{"formula": "hydroxylated monoclinic ZrO2 (-111) facet with 4.5 μ-OH groups per nm²", "case": "Cl atom (in Cl2HSi; bonded to Si) of reacted SiHCl3 (split into Cl2HSi (on O and Zr) and Cl (on Zr)), coverage 0.75 × 10¹⁴ cm⁻²", "xc": "r²SCAN ΔSCF on r²SCAN+rVV10 geometries", "remark": "its lab check passed, but had no case like this; other products may be lower", "EB(Cl 2p3/2) (adsorbate-free surface E_vac = 0, calibrated to one experimental line) [eV]": 203.13}
{"formula": "Σ67 (972)[-111] symmetric tilt grain boundary in bcc Mo", "xc": "r²SCAN", "remark": "this method missed its lab check", "GB energy [J/m2]": 2.019, "excess volume per unit interface area [Å]": 0.22}
{"formula": "C1 Si1", "sg": "P6_3mc, hexagonal", "case": "Si vacancy at the Si-core 30° Shockley partial in the basal plane, 4H polytype, Burgers vector 1/3⟨1-100⟩, line along ⟨11-20⟩, glide plane (0001), core structure: glide set, with its core atoms paired along the line, one defect per 12.3 Å of line", "xc": "r²SCAN", "remark": "this method missed its lab check in Si; a neighbour fills the vacancy at the core or in the bulk", "Eb to the dislocation (Eb > 0 attractive), EF − E_VBM = 0.44 eV [eV]": 2.04, "Eb to the dislocation (Eb > 0 attractive), EF − E_VBM = 2.44 eV [eV]": 2.59}
{"formula": "aqueous cleavage of the Si-O bond of SiH-O at a corner of the cage Si4O6, whose other corners bear H (a cluster model of hydrogen silsesquioxane) by H3PO4", "case": "3 extra explicit H2O, [etchant] = 1 M, associative pathway", "xc": "r²SCAN-D4/SMD//B3LYP-D4", "remark": "this method missed its lab check; in ωB97M-V/SMD it lies below a neighboring minimum, so is no barrier from that side", "activation free energy from the separated reactants to the first transition state (Si–O bond formation) at 25 °C [kJ mol⁻¹]": 31.0}
{"formula": "α-AlF3(01-12) at its sixfold-coordinated site", "case": "ligand transfer F* + AlCl(CH3)2 → Cl* + AlF(CH3)2, which hands Cl to a top Al atom (originally bonded to 6 F), 1.92 nm² surface cell", "xc": "RPBE//r²SCAN+rVV10", "remark": "r2SCAN+rVV10 missed its lab check on barriers; a higher saddle may lie on the way; a lower path may exist", "E(TS) − E(adsorbed state) [eV]": 1.22, "energy of the transition state relative to the isolated reactants [eV]": 0.20, "backward barrier from the adsorbed product state [eV]": 1.53, "max_(i<j) (Ej − Ei) along the reaction path, including desorption [eV]": 1.54}
{"formula": "NiAl (CsCl prototype), Σ3 (112)[1-10] symmetric tilt grain boundary, Co on Al site", "case": "Γ = 1/0.80 atoms/nm²", "xc": "RPBE", "remark": "not checked against measurements", "segregation energy at the most stable site, relative to a substitutional site in bulk NiAl (negative = favorable segregation) [eV]": -0.37}
{"formula": "Cu", "sg": "Fm-3m", "case": "step along [001] on the (110) surface, unreconstructed, one layer high, from the vicinal (650) surface with terraces 13.9 Å wide", "xc": "GGA-PBEsol", "remark": "the same calculation in r2SCAN+rVV10 missed its lab check", "E_step per period along the step [meV]": 159, "E_step per unit length [meV/Å]": 44.6}
{"formula": "C1 Ti1", "sg": "Fm-3m, cubic", "case": "Si randomly substituted for Ti, 24% of Ti sites, equivalent to 12.0 per 100 total lattice sites", "xc": "GGA-PBEsol", "rms displacement u_rms of atoms from their lattice sites [Å]": 0.06, "largest principal strain against the perfect crystal at equal volume (in any cell, uncertain by up to 2 points) [%]": 0.3}